DFT results

When the (210) facet of orthorhombic NbAl2 (Pnma) is calculated with r2SCAN meta-GGA, the work function is 4.5 eV.
We ran r2SCAN meta-GGA on the (001) facet of monoclinic Ho2Cr2C3 (C2/m) and found that its work function is 2.6 eV.
We ran r2SCAN meta-GGA on the (100) facet of orthorhombic V2Mn3Ga (Cmmm) and found that its work function is 4.6 eV.
When the (100) surface of TiAs (Fm-3m) is calculated with r2SCAN meta-GGA, the work function is 4.1 eV.
When the (211) surface of tetragonal Fe2B (I4/mcm) is calculated with r2SCAN meta-GGA, the work function is 4.7 eV. As measured, Fe2B (I4/mcm) has a work function of 3.3 eV.
We ran r2SCAN meta-GGA on the (01-11) facet of trigonal Zr4N (P-3m1) and found that its work function is 3.6 eV.
When the (001) facet of orthorhombic NdNiGe2 (Cmcm) (NSP calculation) is calculated with r2SCAN meta-GGA, the work function is 4.0 eV.
When the (10-12) facet of hexagonal Y10Sn3Sb3 (P-62m) is calculated with r2SCAN meta-GGA, the work function is 3.4 eV.
We ran r2SCAN meta-GGA on the (010) facet of orthorhombic CaAg10Al2 (Fmmm) and found that its work function is 4.1 eV.
When the (111) facet of A15 Nb3Ir is calculated with r2SCAN meta-GGA, the work function is 3.8 eV.
When the (211) facet of CsCl-type YAl is calculated with r2SCAN meta-GGA, the work function is 3.1 eV.
We ran GGA-PBEsol on the (112) facet of tetragonal YCu2Si2 (I4/mmm) and found that its work function is 4.4 eV.